compound & system & theory & remark & electronic reaction energy [eV] & reaction free energy with each gas at 1 bar (200 °C) [eV] & reaction free energy with each gas at 1 bar (300 °C) [eV] & reaction free energy with each gas at 1 bar (400 °C) [eV] \\
\hline
gas-to-solid reaction forming one MoSi$_2$(s) from Mo(C$_6$H$_6$)$_2$(g) and 4 SiHCl$_3$(g), with 2 C$_6$H$_6$(g), 2 SiCl$_4$(g) and 4 HCl(g) as by-products & - & RPBE//rev-vdW-DF2 & this method missed its lab check, putting depositions too far uphill & -0.19 & -1.99 & -2.35 & -2.71 \\
the reaction Ti(N(CH3)2)4(g) + 3 Al(C2H5)3(g) → Al3Ti(s) + 4 CH3NCH2(g) + 9 C2H4(g) + 13/2 H2(g) & - & rev-vdW-DF2 & this method missed its lab check, putting depositions too far uphill & 12.98 & 1.36 & -0.65 & -2.67 \\
reaction MoCp(CO)2(NO)(g) + 3/2 O2(g) → Mo(s) + HCN(g) + 6 CO(g) + 2 H2(g) & - & optB88-vdW//rev-vdW-DF2 & this method missed its lab check, putting depositions too far uphill & 0.31 & -5.01 & -5.96 & -6.91 \\
the reaction Rh(CH2CHCH2)3(g) + 27/8 (CH3)3CNH2(g) → Rh(s) + 21/4 CH3CH2CH3(g) + 27/8 CH2CNH(g) & - & rev-vdW-DF2 & this method missed its lab check, putting depositions too far uphill & 2.32 & -1.76 & -2.52 & -3.27 \\
reaction Ru(PhEt)(chd)(g) + 16 N2O(g) → Ru(s) + C6H6(g) + 8 CO2(g) + 6 H2(g) + 16 N2(g) & PhEt: ethylbenzene, chd: 1,3-cyclohexadiene & rev-vdW-DF2 & this method missed its lab check, putting depositions too far uphill & -35.85 & -47.05 & -49.00 & -51.00 \\
reaction TaCp(CO)4(g) + 3/2 [AlI3]2(g) + 5 H2(g) → Al3Ta(s) + CpH(g) + 4 CO(g) + 9 HI(g) & - & r2SCAN+rVV10//rev-vdW-DF2 & this method missed its lab check, putting depositions too far uphill & 12.97 & 7.91 & 6.95 & 6.02 \\
reaction Sc(MeCp)3(g) + 3 AlH3(N(CH3)3)(g) → Al3Sc(s) + 3 cyclo[C(CH2)CHCHCHCH](g) + 3 N(CH3)3(g) + 6 H2(g) & - & optB88-vdW//rev-vdW-DF2 & this method missed its lab check, putting depositions too far uphill & 6.05 & 0.45 & -0.57 & -1.60 \\
reaction Ir(EtCp)(cod)(g) + 9/2 CH3CH2OH(g) → Ir(s) + 9/2 CH3CHO(g) + 15/2 C2H4(g) & cod: 1,5-cyclooctadiene & RPBE//rev-vdW-DF2 & this method missed its lab check, putting depositions too far uphill & 3.99 & -2.45 & -3.61 & -4.77 \\
reaction Ni(dmap)2(g) + 2 SiH4(g) → NiSi2(s) + 2 CH3N(CH3)CH2C(CH3)O(g) + 5 H2(g) & dmap: 1-dimethylamino-2-propoxide & RPBE//rev-vdW-DF2 & this method missed its lab check, putting depositions too far uphill & -0.79 & -4.06 & -4.65 & -5.25 \\
the reaction Ti(CH3)2Cp2(g) + 2 SiCl4(g) + 8 H2(g) → TiSi2(s) + 6 C2H4(g) + 8 HCl(g) & - & rev-vdW-DF2 & this method missed its lab check, putting depositions too far uphill & 6.91 & 4.30 & 3.66 & 3.05 \\
reaction WBr5(g) + 3/2 Si3H8(g) → WSi2(s) + 5/2 SiBr2(g) + 6 H2(g) & - & r2SCAN+rVV10//rev-vdW-DF2 & this method missed its lab check, putting depositions too far uphill & -0.49 & -4.07 & -4.74 & -5.41 \\